Calculated properties

TaNbN2 (Pmm2) (+1% biaxial strain in the (001) plane) was studied in LDA (remark: doubtful), where its density of states within about 0.2 eV of the Fermi energy equals 0.063 states/eV per atom.
Ru₃PtGe₂Si₂ (Amm2) was studied in PBEsol, where its density of states within about 0.2 eV of the Fermi energy equals 0.446 states/eV per atom.
TaSi₂ (tantalum silicide) (Fddd) was studied in PBE, where its density of states within about 0.2 eV of the Fermi energy equals 0.285 states/eV per atom.
Pb₃CdTaP₄ (lead cadmium tantalum phosphide) (P4̄3m) (P = 8 GPa) was studied in PBE, where its density of states within about 0.2 eV of the Fermi energy equals 0.533 states/eV per atom.
HfVO₄ (hafnium vanadium oxide) (P4/mmm) was studied in PBEsol, where its density of states within about 0.2 eV of the Fermi energy equals 0.385 states/eV per atom, its spin polarisation in the vicinity of the Fermi level equals 100 % and its largest single-site spin moment (m_max) equals 1.078 μB.
Al₂MgCGe (P3m1) was studied in SCAN, where its density of states within about 0.2 eV of the Fermi energy equals 0.134 states/eV per atom.
TaTiSiGe (Pmmm) ((010) plane strained biaxially by -3%, remaining dimensions unchanged) was studied in revTPSS, where its density of states within about 0.2 eV of the Fermi energy equals 0.429 states/eV per atom.
PbGe₂C (P3m1) (P = 0.5 GPa) was studied in r²SCAN, where its density of states within about 0.2 eV of the Fermi energy equals 0.463 states/eV per atom.
Within LDA, intermetallic PdAg₃ (I4/mmm) (under uniaxial strain of +3% in the [001] direction, other dimensions fixed) is found to have a density of states within about 0.2 eV of the Fermi energy of 0.295 states/eV per atom, a ⟨vF⟩ of 9.790 10⁵ m/s, a strain energy per atom of 7.551 meV/atom and a longitudinal stress in uniaxial tension (+) or compression (−) of 5.171 GPa.
Within PBE, intermetallic Hf₂Au (I4/mmm) is found to have a density of states within about 0.2 eV of the Fermi energy of 0.363 states/eV per atom and a ⟨vF⟩ of 4.848 10⁵ m/s.
hcp Nb (P63/mmc) was studied in PBEsol, where its density of states within about 0.2 eV of the Fermi energy equals 1.412 states/eV per atom and its ⟨vF⟩ equals 4.626 10⁵ m/s.
B1 SiC was studied in rev-vdW-DF2, where its density of states within about 0.2 eV of the Fermi energy equals 0.150 states/eV per atom and its E − E(P63mc) equals 739.4 meV/atom.
rock-salt NbC was studied in PBE, where its density of states within about 0.2 eV of the Fermi energy equals 0.367 states/eV per atom and its ⟨vF⟩ equals 8.079 10⁵ m/s.
Within PBE, ordered PtGe₀.₂₅Si₀.₇₅ (Pm) is found to have a density of states within about 0.2 eV of the Fermi energy of 0.230 states/eV per atom.
Within PBEsol, a sheet of MnS is found to have a density of states within about 0.2 eV of the Fermi energy of 0.704 states/eV per atom, a spin polarisation in the vicinity of the Fermi level of -22.07 % and a largest single-site spin moment (m_max) of 1.175 μB.
Within PBEsol, GaS (gallium sulfide) (P6₃/mmc) (wurtzite input cell) is found to have a density of states within about 0.2 eV of the Fermi energy of 0.366 states/eV per atom and a ⟨vF⟩ of 6.551 10⁵ m/s.